Computed values

RPBE on r²SCAN+rVV10 geometries run on polar Pca2_1 Hf0.5Zr0.5O2(001) slab between the Ti faces of two TiN(111) electrodes shorted together, 8 cation planes thick, ordered alloy, rock-salt TiN strained to fit the film, abrupt single-domain model, polarization counted from cubic fluorite, with Sc in place of all the outermost cations and 1/2 O removed for each outermost cation at its top interface, polarized toward the top interface (remark: not checked against measurements; the film became distorted at an interface) finished: out-of-plane electric field in the film (negative when opposite to the polarization) = -2.3 MV/cm